{"compound": "Sr2AuPaS5", "space_group": "Cmc21", "method": "r²SCAN+rVV10", "average Sr Bader charge [e]": 1.55, "average Au Bader charge [e]": 0.03, "average Pa Bader charge [e]": 2.29, "average S Bader charge [e]": -1.08}
{"compound": "austinite (CaZn(AsO4)(OH))", "method": "DFT-r2SCAN", "average Ca Bader charge [e]": 1.66, "average Zn Bader charge [e]": 1.40, "average H Bader charge [e]": 0.63, "average As Bader charge [e]": 2.79, "average O Bader charge [e]": -1.30}
{"compound": "Ni3Au2Ga8", "space_group": "Cmmm, #65", "method": "DFT-r2SCAN", "average Ni Bader charge [e]": -0.45, "average Au Bader charge [e]": -0.98, "average Ga Bader charge [e]": 0.41}
{"compound": "Ba2AlO3F", "space_group": "P4/nmm, #129", "method": "DFT-r2SCAN", "average Ba Bader charge [e]": 1.56, "average Al Bader charge [e]": 2.55, "average O Bader charge [e]": -1.60, "average F Bader charge [e]": -0.87}
{"compound": "Co4Pt", "space_group": "I4/m, #87", "method": "DFT-r2SCAN", "average Co Bader charge [e]": 0.23, "average Pt Bader charge [e]": -0.93}
{"compound": "LaGeSi", "space_group": "I-4m2", "method": "DFT-r2SCAN", "average La Bader charge [e]": 1.47, "average Ge Bader charge [e]": -0.83, "average Si Bader charge [e]": -0.64}
{"compound": "NaLa2InSe4", "space_group": "P2/m, #10", "method": "r²SCAN+rVV10", "average Na Bader charge [e]": 0.88, "average La Bader charge [e]": 1.83, "average In Bader charge [e]": 0.59, "average Se Bader charge [e]": -1.28}
{"compound": "FeCuSb", "space_group": "P4/nmm", "method": "DFT-r2SCAN", "average Fe Bader charge [e]": 0.28, "average Cu Bader charge [e]": -0.11, "average Sb Bader charge [e]": -0.18}
{"compound": "MgAg4", "space_group": "I4/m", "method": "DFT-r2SCAN", "average Mg Bader charge [e]": 1.57, "average Ag Bader charge [e]": -0.39}
{"compound": "Ca3IBr5", "space_group": "Cmmm", "method": "r²SCAN+rVV10", "average Ca Bader charge [e]": 1.57, "average I Bader charge [e]": -0.75, "average Br Bader charge [e]": -0.79}
{"compound": "BaCuV2O7", "space_group": "Pnma, #62", "method": "r²SCAN+U", "average Ba Bader charge [e]": 1.66, "average Cu Bader charge [e]": 1.31, "average V Bader charge [e]": 2.27, "average O Bader charge [e]": -1.07}
{"compound": "Ta4RuRh5", "space_group": "P-1, #2", "method": "DFT-r2SCAN", "average Ta Bader charge [e]": 1.35, "average Ru Bader charge [e]": -0.85, "average Rh Bader charge [e]": -0.91}
{"compound": "V5Al2", "space_group": "C2/m, #12", "method": "DFT-r2SCAN", "average V Bader charge [e]": 0.07, "average Al Bader charge [e]": -0.18}
{"compound": "Cs2PuO5", "space_group": "P4/mmm, #123", "method": "r²SCAN+rVV10", "average Cs Bader charge [e]": 0.90, "average Pu Bader charge [e]": 2.81, "average O Bader charge [e]": -0.92}
{"compound": "NaH2SI", "space_group": "Pmma, #51", "method": "r²SCAN+rVV10", "average Na Bader charge [e]": 0.87, "average H Bader charge [e]": 0.05, "average S Bader charge [e]": -0.18, "average I Bader charge [e]": -0.79}
{"compound": "ZrTaRu", "space_group": "Cmcm, #63", "method": "DFT-r2SCAN", "average Zr Bader charge [e]": 1.43, "average Ta Bader charge [e]": 0.16, "average Ru Bader charge [e]": -1.59}
{"compound": "EuYGe2O7", "space_group": "C2, #5", "method": "DFT-r2SCAN", "average Eu Bader charge [e]": 2.17, "average Y Bader charge [e]": 2.30, "average Ge Bader charge [e]": 2.50, "average O Bader charge [e]": -1.35}
{"compound": "Sc2Mn3Si5", "space_group": "Ibam, #72", "method": "DFT-r2SCAN", "average Sc Bader charge [e]": 1.58, "average Mn Bader charge [e]": -0.20, "average Si Bader charge [e]": -0.51}
{"compound": "Ca2TiSn2O8", "space_group": "C2/m, #12", "method": "DFT-r2SCAN", "average Ca Bader charge [e]": 1.63, "average Ti Bader charge [e]": 2.37, "average Sn Bader charge [e]": 2.52, "average O Bader charge [e]": -1.33}
{"compound": "ScPtAs", "space_group": "P-62m", "method": "DFT-r2SCAN", "average Sc Bader charge [e]": 1.64, "average Pt Bader charge [e]": -0.93, "average As Bader charge [e]": -0.71}
{"compound": "HoMg2", "space_group": "P6_3/mmc, #194", "method": "DFT-r2SCAN", "average Ho Bader charge [e]": 0.88}
{"compound": "YHfPt", "space_group": "P4/nmm, #129", "method": "DFT-r2SCAN", "average Y Bader charge [e]": 1.58, "average Hf Bader charge [e]": 1.47, "average Pt Bader charge [e]": -3.05}
{"compound": "Li3Ni2PtO6", "space_group": "C2/m, #12", "method": "r²SCAN+U", "average Li Bader charge [e]": 0.91, "average Ni Bader charge [e]": 1.32, "average Pt Bader charge [e]": 1.64, "average O Bader charge [e]": -1.17}
{"compound": "Zr4PN3", "space_group": "P6_3/mmc, #194", "method": "DFT-r2SCAN", "average Zr Bader charge [e]": 1.88, "average P Bader charge [e]": -1.61, "average N Bader charge [e]": -1.96}
{"compound": "Nb2AuC", "space_group": "R3m, #160", "method": "DFT-r2SCAN", "average Nb Bader charge [e]": 1.44, "average Au Bader charge [e]": -0.98, "average C Bader charge [e]": -1.89}
{"compound": "RhInBi", "space_group": "F-43m, #216", "method": "DFT-r2SCAN", "average Rh Bader charge [e]": -0.81, "average In Bader charge [e]": 0.57, "average Bi Bader charge [e]": 0.24}
{"compound": "C7H3OClF2", "space_group": "P-1, #2", "method": "r²SCAN+rVV10", "average C Bader charge [e]": 0.35, "average H Bader charge [e]": 0.11, "average O Bader charge [e]": -1.16, "average Cl Bader charge [e]": -0.24, "average F Bader charge [e]": -0.68}
{"compound": "VPd3Pt", "space_group": "Cmcm, #63", "method": "DFT-r2SCAN", "average V Bader charge [e]": 1.35, "average Pd Bader charge [e]": -0.22, "average Pt Bader charge [e]": -0.67}
{"compound": "C5H6OS2", "space_group": "P2_1/c, #14", "method": "r²SCAN+rVV10", "average C Bader charge [e]": 0.11, "average H Bader charge [e]": 0.05, "average O Bader charge [e]": -1.20, "average S Bader charge [e]": 0.18}
{"compound": "Rb5HfS4", "space_group": "Pmmn, #59", "method": "r²SCAN+rVV10", "average Rb Bader charge [e]": 0.75, "average Hf Bader charge [e]": 2.10, "average S Bader charge [e]": -1.38}
{"compound": "La2CuAg", "space_group": "Amm2, #38", "method": "DFT-r2SCAN", "average La Bader charge [e]": 1.19, "average Cu Bader charge [e]": -1.11, "average Ag Bader charge [e]": -1.27}
{"compound": "RbCaUI6", "space_group": "P-31c, #163", "method": "r²SCAN+U", "average Rb Bader charge [e]": 0.86, "average Ca Bader charge [e]": 1.54, "average U Bader charge [e]": 1.90, "average I Bader charge [e]": -0.72}